compound; method; remark; reaction energy (each species adsorbed separately) [eV]
SiH2I2* → SiH2I* + I* on the Si/Ti-terminated C54-TiSi2(131) surface (lattice parameters a < b < c); RPBE//rev-vdW-DF2; "not checked against measurements; an adsorbate has partly split"; -1.15